Formula, Space group, System, Functional, Theoretical smallest direct gap [eV], lab value
ordered Hg0.25Cd0.75S, "P3m1, no. 156", on the lattice of HgZn3S4, DFT-LDA, 0.605, -
LiNiO6Br, "P312, no. 149", -, PW91, 1.144, -
GaN, "P63/mmc, no. 194", -, GW (G0W0@PBE), 2.845, "GaN (2H, P63mc): band gap = 3.4 eV"
MgCdSe2, I-42d, -, HSE06@PBE, 2.444, -
RbLaS2, "R-3m, no. 166", -, HSE06@PBE, 3.819, -
ordered In0.5Al1.5S3, "Cm, no. 8", -, HSE06@PBE, 2.424, -
Mg2Zn5S6Se, "R3m, no. 160", -, DFT-LDA, 1.612, -
ScLuAl2O6, "I-42m, no. 121", -, HSEsol, 4.708, -